Computed values

CO2 adsorbed on Ru(0001) already carrying 9.8 O adatoms per square nanometre, simulation cell of 1.02 nm² in the surface plane by rev-vdW-DF2 (remark: this method missed its lab check on clean surfaces; it binds differently on the clean surface) -> change in adsorption energy relative to the clean surface (positive = weaker binding) 0.29 eV
CHOH adsorbed on Mo(110) already carrying 7.1 F adatoms per square nanometre, simulation cell of 1.12 nm² in the surface plane by r2SCAN+rVV10//rev-vdW-DF2 (remark: the same calculation in rev-vdW-DF2 missed its lab check on clean surfaces; the layer rearranges into a higher form than its reference, and a lower one may exist; an adsorbed state may be short-lived) -> change in adsorption energy relative to the clean surface (positive = weaker binding) 0.16 eV